Calculated properties

Ni3GeO5 in P21/c | r²SCAN+U | density ρ: 6.17 g/cm^3 | energy above the lowest-energy combination of other phases: 39 meV per atom
La1 Os1 Te4 Tm4 in Cm, #8 | r²SCAN+rVV10 | density ρ: 8.69 g/cm^3 | energy above the lowest-energy combination of other phases: 41 meV per atom | DOS at EF: 0.21 per eV per atom
CaNiIn2O5 in C2/m | r²SCAN+U | density ρ: 6.33 g/cm^3 | energy above the lowest-energy combination of other phases: 30 meV per atom
Ge1 O7 Sb2 in C2/c, #15 | r²SCAN+rVV10 | density ρ: 6.64 g/cm^3 | energy above the lowest-energy combination of other phases: 29 meV per atom | atomization energy per atom: 4.55 eV per atom
Co1 O6 Ta2 in Pbcn, #60 | r²SCAN+U | density ρ: 8.35 g/cm^3 | energy above the lowest-energy combination of other phases: 7 meV per atom
MgFeGa in Cmcm | r2SCAN | density ρ: 5.36 g/cm^3 | energy above the lowest-energy combination of other phases: 38 meV per atom | atomization energy per atom: 3.18 eV per atom | DOS at EF: 0.39 per eV per atom
Ba1 Cu2 W1 in P-3, #147 | r2SCAN | density ρ: 7.61 g/cm^3 | energy above the lowest-energy combination of other phases: 75 meV per atom | atomization energy per atom: 4.40 eV per atom | DOS at EF: 0.48 per eV per atom
Bi4 Ni1 Sc1 Zn3 in P3, #143 | r²SCAN+rVV10 | density ρ: 8.99 g/cm^3 | energy above the lowest-energy combination of other phases: 91 meV per atom | atomization energy per atom: 2.90 eV per atom | DOS at EF: 0.36 per eV per atom
Al2 Cu2 O5 in C2/c, #15 | r2SCAN | density ρ: 4.92 g/cm^3 | energy above the lowest-energy combination of other phases: 115 meV per atom | atomization energy per atom: 5.31 eV per atom
CaMg2Be6Al3N9 in P63 | r2SCAN | density ρ: 3.13 g/cm^3 | energy above the lowest-energy combination of other phases: 82 meV per atom | atomization energy per atom: 5.18 eV per atom
Cu3 Nb1 Te4 in P-42m, #111 | r²SCAN+rVV10 | density ρ: 6.26 g/cm^3 | energy above the lowest-energy combination of other phases: 171 meV per atom | atomization energy per atom: 3.80 eV per atom
Fe2 Ni1 O4 in Imma, #74 | r2SCAN | density ρ: 5.38 g/cm^3 | energy above the lowest-energy combination of other phases: 30 meV per atom | atomization energy per atom: 5.17 eV per atom [measured: Fe2 Ni1 O4 (Fd-3m): density 5.38 g/cm³ (theoretical (fully dense) density)]
As1 Nb3 in P42/n, #86 | r2SCAN | density ρ: 8.46 g/cm^3 | energy above the lowest-energy combination of other phases: -29 meV per atom | atomization energy per atom: 6.05 eV per atom | DOS at EF: 0.60 per eV per atom
HfNb3S2 in Pmma | r2SCAN | density ρ: 7.90 g/cm^3 | atomization energy per atom: 6.19 eV per atom | DOS at EF: 0.424 per eV per atom
YBiCoO6 in P-1 | r²SCAN+U+rVV10 | density ρ: 6.37 g/cm^3 | energy above the lowest-energy combination of other phases: 55 meV per atom
Hf1 Mg1 O6 Sc1 Ti1 in R3, #146 | r2SCAN | density ρ: 5.76 g/cm^3 | energy above the lowest-energy combination of other phases: 55 meV per atom | atomization energy per atom: 6.82 eV per atom
As2 Cr2 Cu1 in P3m1, #156 | r²SCAN+rVV10 | density ρ: 6.75 g/cm^3 | energy above the lowest-energy combination of other phases: 43 meV per atom | atomization energy per atom: 3.84 eV per atom | DOS at EF: 0.25 per eV per atom
Ga1 O4 Y1 Zn1 in P31m, #157 | r2SCAN | density ρ: 5.58 g/cm^3 | energy above the lowest-energy combination of other phases: 55 meV per atom | atomization energy per atom: 5.40 eV per atom
TaSn in Imm2 | r2SCAN | density ρ: 12.20 g/cm^3 | energy above the lowest-energy combination of other phases: 150 meV per atom | atomization energy per atom: 5.51 eV per atom | DOS at EF: 0.40 per eV per atom
ordered Ba2Mg0.5Zn0.5IrO6 in P21/m, #11 | r2SCAN | density ρ: 7.34 g/cm^3 | energy above the lowest-energy combination of other phases: 24 meV per atom | atomization energy per atom: 5.12 eV per atom
Ir1 Pt1 Sb1 Si1 Sn1 in P21, #4 | r²SCAN+rVV10 | density ρ: 11.32 g/cm^3 | energy above the lowest-energy combination of other phases: 56 meV per atom | atomization energy per atom: 5.49 eV per atom | DOS at EF: 0.40 per eV per atom
FeGaB in P-6m2 | r2SCAN | density ρ: 6.70 g/cm^3 | energy above the lowest-energy combination of other phases: 68 meV per atom | atomization energy per atom: 4.67 eV per atom | DOS at EF: 0.25 per eV per atom
N4 Ti3 in Cmcm, #63 | r2SCAN | density ρ: 4.86 g/cm^3 | atomization energy per atom: 6.34 eV per atom | DOS at EF: 0.053 per eV per atom
ordered ZnTe0.5Se0.5 in P-4m2, #115 | r²SCAN+rVV10 | density ρ: 5.56 g/cm^3 | energy above the lowest-energy combination of other phases: 25 meV per atom | atomization energy per atom: 2.80 eV per atom
Lu5Cu3O12 in Pc | r²SCAN+U | density ρ: 8.42 g/cm^3 | energy above the lowest-energy combination of other phases: 74 meV per atom
Mg1 P1 Te1 Y1 in Pnma, #62 | r²SCAN+rVV10 | density ρ: 4.59 g/cm^3 | energy above the lowest-energy combination of other phases: 101 meV per atom | atomization energy per atom: 4.41 eV per atom
ScOs2BC2 in P63/mmc | r2SCAN | density ρ: 11.92 g/cm^3 | energy above the lowest-energy combination of other phases: 250 meV per atom | atomization energy per atom: 7.04 eV per atom | DOS at EF: 0.32 per eV per atom
ScZr3B8 in P6/mmm | r2SCAN | density ρ: 5.49 g/cm^3 | energy above the lowest-energy combination of other phases: -3 meV per atom | atomization energy per atom: 6.92 eV per atom | DOS at EF: 0.14 per eV per atom
O2 Si1 Zn1 in Ima2, #46 | r2SCAN | density ρ: 1.76 g/cm^3 | energy above the lowest-energy combination of other phases: 528 meV per atom | atomization energy per atom: 4.69 eV per atom
Cl1 H2 N1 Rb2 in R-3m, #166 | r²SCAN+rVV10 | density ρ: 2.84 g/cm^3 | energy above the lowest-energy combination of other phases: 253 meV per atom | atomization energy per atom: 2.87 eV per atom
palmierite-type Ba3Nb2O8 | r2SCAN | density ρ: 5.32 g/cm^3 | energy above the lowest-energy combination of other phases: 24 meV per atom | atomization energy per atom: 6.35 eV per atom
Au2 Co1 Te5 in P21/m, #11 | r²SCAN+rVV10 | density ρ: 9.16 g/cm^3 | energy above the lowest-energy combination of other phases: 54 meV per atom | atomization energy per atom: 3.21 eV per atom | DOS at EF: 0.38 per eV per atom